First-principles data

DFT-r2SCAN run on CaAl2F8 (No. 15) finished: E_form = -3.90 eV per atom
DFT-r2SCAN run on NaAgTc2O8 (P-3m1) finished: E_form = -1.46 eV per atom
DFT-r2SCAN run on Hf4Ti2In3N3 (No. 15) finished: E_form = -1.15 eV per atom
r²SCAN+U run on Rb2TiF5 (Immm) finished: E_form = -3.40 eV per atom